* alpha-quartz germanium dioxide in P3121, Se_{O}: DFT-r2SCAN (remark: this charge state isn't settled) nearest-neighbour Se–O distance, charge state +4 1.77 Å, displacement of Se from the lattice site in charge state +4 0.98 Å, nearest-neighbour Se–O distance, charge state +3 1.73 Å, displacement of Se from the lattice site in charge state +3 1.36 Å, nearest-neighbour Se–O distance, charge state +2 1.91 Å, displacement of Se from the lattice site in charge state +2 1.32 Å
* N,H-codoped polar orthorhombic ZrO2 (Pca2_1) with N on 1.56% and H on 1.56% of the anion sites, stress-free, Zr32O62NH cell, uniform polarization reversal with oxygen crossing the cation planes, through Pbcm: DFT (LDA) (remark: not checked against measurements) switching barrier Eb 128.5 meV per formula unit, end-point energy difference of the switching path (final minus initial) at fixed dopant arrangement 4.5 meV per formula unit, Ps = ΔP/2 along the c axis 65.9 μC/cm²
* gaseous V(SiMe3)Cl3, name: trichloro(trimethylsilyl)vanadium: ωB97M-V without VV10//ωB97X-D3(BJ) (remark: not checked against measurements) static isotropic electronic polarizability α_iso 21.8 Å^3
* a-InGaZnO4 with 6.9 surface OH sites per nm², band of the O-H stretch of OH bonded to Ga (one mode per cell) at the reacting site before the step O-H* + O-ZnEt* → (O)2Zn* + C2H6 (earlier: ZnEt2 binds at O-H and loses Et as C2H6), 1.2 nm² cell: DFT-PBEsol (remark: one small patch, and a learned potential made the glass) mean bond length ⟨r⟩ of the stretching bonds 0.972 Å